Computed values

With LAK on r2SCAN geometries, we obtain for an O atom (bonded to 2 In, 1 Ga and 1 Zn; 2.72 Å from the defect) at an O vacancy (charge +2; the missing O was bonded to 1 In and 3 Zn; nearest metals Zn at 2.2 Å, In at 2.2 Å, Zn at 2.4 Å, Zn at 2.5 Å and Zn at 3.3 Å) in amorphous-phase InGaZnO₄ (remark: such values missed their lab check; a learned potential made the glass) an electric quadrupole coupling constant C_Q of the O-17 nucleus of -2.81 MHz.
With r²SCAN, we obtain for an O atom (bonded to 1 In and 2 Ga; 2.78 Å from the defect) at an O vacancy holding one H (charge -1; as H on metal; the missing O was bonded to 1 In, 1 Ga and 2 Zn; nearest metals Ga at 1.5 Å, Zn at 1.9 Å, Zn at 2.6 Å, In at 2.7 Å and Ga at 3.6 Å) in amorphous mixed oxide of indium, gallium and zinc in the atomic proportions 1:3:2 (remark: such values missed their lab check; a learned potential made the glass; it may ionize in a larger cell; metals trap two of the electrons, and in HSE06 such forms are almost never as stable as charge +1) an electric quadrupole coupling constant C_Q of the O-17 nucleus of 5.56 MHz and an EFG asymmetry parameter η of 0.70.
With HSE06 on r2SCAN geometries, we obtain for an O atom (bonded to 2 In and 1 Ga; 3.89 Å from the defect) at an O vacancy holding two H (charge +2; as one H on metal and a hydroxyl; the missing O was bonded to 2 In and 2 Ga; nearest metals Ga at 2.0 Å, In at 2.2 Å, Ga at 2.2 Å, In at 2.7 Å and Ga at 3.4 Å) in indium gallium oxide (amorphous, 3 In per 1 Ga) (remark: such values missed their lab check; a learned potential made the glass) an electric quadrupole coupling constant C_Q of the O-17 nucleus of 4.98 MHz.
With r²SCAN, we obtain for an O atom (bonded to 1 Ga and 2 Zn; 3.06 Å from the defect) at interstitial H (charge -1; as H on metal; nearest metals Zn at 1.7 Å, Zn at 1.7 Å, In at 2.5 Å, Ga at 3.0 Å and Zn at 3.2 Å) in amorphous mixed oxide of indium, gallium and zinc in the atomic proportions 2:1:1 (remark: such values missed their lab check; a learned potential made the glass; usually not the lowest form at this charge) an electric quadrupole coupling constant C_Q of the O-17 nucleus of 4.18 MHz and an EFG asymmetry parameter η of 0.86.
Calculations on an O atom (bonded to 1 In and 2 Ga at 1.82 to 2.13 Å) in amorphous mixed oxide of indium, gallium and zinc in the atomic proportions 2:2:1 (undefected host, quenched structure no. 8) with r²SCAN (remark: such values missed their lab check; a learned potential made the glass) yield an electric quadrupole coupling constant C_Q of the O-17 nucleus of 5.26 MHz and an EFG asymmetry parameter η of 0.16.
Calculations on an O atom (bonded to 2 In and 1 Ga; 2.87 Å from the defect) at interstitial H (charge -1; as H on metal; nearest metals Ga at 1.8 Å, In at 2.0 Å, In at 2.7 Å, In at 3.1 Å and In at 3.4 Å) in amorphous In-Ga oxide (In:Ga = 1:1) with LAK on r2SCAN geometries (remark: such values missed their lab check; a learned potential made the glass; usually not the lowest form at this charge; includes a lasting rearrangement of the glass; the sign means little, as η is near 1) yield an electric quadrupole coupling constant C_Q of the O-17 nucleus of -3.24 MHz.
Calculations on an O atom (bonded to 1 Ga and 2 Zn at 1.82 to 1.95 Å) in amorphous mixed oxide of indium, gallium and zinc in the atomic proportions 1:1:2 (undefected host, quenched structure no. 4) with r2SCAN with semicore states (remark: such values missed their lab check; a learned potential made the glass) yield an electric quadrupole coupling constant C_Q of the O-17 nucleus of 4.39 MHz.
Calculations on an O atom (bonded to 2 In and 2 Zn; 3.54 Å from the defect) at interstitial H (charge -1; as a hydroxyl; nearest metals In at 2.6 Å, Zn at 2.7 Å, In at 2.7 Å, In at 2.7 Å and Zn at 2.8 Å) in indium zinc oxide (amorphous, 2 In per 1 Zn) with HSE06 on r2SCAN geometries (remark: such values missed their lab check; a learned potential made the glass; it may ionize in a larger cell; metals trap two of the electrons, and in HSE06 such forms are almost never as stable as charge +1; the sign means little, as η is near 1) yield an electric quadrupole coupling constant C_Q of the O-17 nucleus of -3.00 MHz.
Calculations on an O atom (bonded to 2 In and 1 Zn; 2.84 Å from the defect) at an O vacancy (charge 0; the missing O was bonded to 3 In and 1 Ga; nearest metals Ga at 1.8 Å, In at 2.0 Å, In at 2.4 Å, In at 2.5 Å and Ga at 3.5 Å) in amorphous In-Ga-Zn oxide (In:Ga:Zn = 2:1:2) with LAK on r2SCAN geometries (remark: such values missed their lab check; a learned potential made the glass) yield an electric quadrupole coupling constant C_Q of the O-17 nucleus of 5.46 MHz.
Calculations on an O atom (bonded to 1 In and 2 Ga; to 2 In and 2 Ga without the defect; 3.33 Å from the defect) at an O vacancy (charge +2; the missing O was bonded to 2 In and 1 Ga; nearest metals In at 2.3 Å, In at 2.3 Å, Ga at 2.4 Å, Zn at 2.6 Å and Zn at 3.4 Å) in amorphous mixed oxide of indium, gallium and zinc in the atomic proportions 4:2:3 with r²SCAN (remark: such values missed their lab check; a learned potential made the glass) yield an electric quadrupole coupling constant C_Q of the O-17 nucleus of 6.01 MHz and an EFG asymmetry parameter η of 0.19.
With LAK on r2SCAN geometries, we obtain for an O atom (bonded to 2 In and 1 Ga; 2.95 Å from the defect) at an O vacancy holding two H (charge 0; as two H on metals; the missing O was bonded to 3 In and 1 Ga; nearest metals Ga at 1.9 Å, In at 2.2 Å, In at 2.3 Å, In at 2.5 Å and In at 3.4 Å) in indium gallium oxide (amorphous, 2 In per 1 Ga) (remark: such values missed their lab check; a learned potential made the glass) an electric quadrupole coupling constant C_Q of the O-17 nucleus of 4.76 MHz.
Calculations on an O atom (bonded to 1 In, 1 Ga and 2 Zn; 2.74 Å from the defect) at an O vacancy (charge 0; the missing O was bonded to 2 In and 2 Zn; nearest metals Zn at 1.7 Å, In at 1.8 Å, In at 2.0 Å, Zn at 2.4 Å and Zn at 3.1 Å) in amorphous mixed oxide of indium, gallium and zinc in the atomic proportions 5:1:6 with LAK on r2SCAN geometries (remark: such values missed their lab check; a learned potential made the glass) yield an electric quadrupole coupling constant C_Q of the O-17 nucleus of 2.50 MHz.